First-principles data

PET-OMAD-S (machine-learned potential) gives ordered Si₀.₅Ge₀.₅ (space group P4₃22, #95) (-1.2% uniaxial strain along [001]) an E_strain of 0.777 meV/atom and a longitudinal stress in uniaxial tension (+) or compression (−) of -0.984 GPa.
r²SCAN predicts that Ga₅Al₂P₃Sb₄ (space group R3m, #160) (+1.5% biaxial strain in the (0001) plane) has an E_strain of 4.925 meV/atom and an average in-plane stress (tensile positive) of 2.038 GPa.
GGA-PBEsol gives ordered SrGaAlTe₀.₅S₃.₅ (space group Cm, #8) (-2.4% uniaxial strain along [100]) an E_strain of 2.221 meV/atom and a longitudinal stress in uniaxial tension (+) or compression (−) of -1.262 GPa.
PET-MAD-S 1.6 (machine-learned potential) predicts that rhombohedral lanthanum aluminate (space group R-3c, #167) (+2.25% shear strain between [1-100] and [11-20]) has an E_strain of 2.185 meV/atom and a shearing stress (τ) of 2.961 GPa.
PET-OMat-S (machine-learned potential) predicts that chalcopyrite silver aluminum sulfide (+2.4% biaxial strain in the (110) plane, other dimensions held) has an E_strain of 10.52 meV/atom and an average in-plane stress (tensile positive) of 3.083 GPa.
MACE-MPA-0 (machine-learned potential) predicts that ZnV2O6 (space group Amm2) (+2% biaxial strain in the (001) plane, other dimensions held) has an E_strain of 6.602 meV/atom and an average in-plane stress (tensile positive) of 3.213 GPa.
MACE-MPA-0 (machine-learned potential) gives magnesium acetylide (space group P4₂/mnm, #136) (+0.8% biaxial strain in the (110) plane) an E_strain of 1.119 meV/atom and an average in-plane stress (tensile positive) of 1.710 GPa.
LDA predicts that InSiS₃ (space group P-31m, #162) (-1% biaxial strain in the (0001) plane) has an E_strain of 2.106 meV/atom and an average in-plane stress (tensile positive) of -1.649 GPa.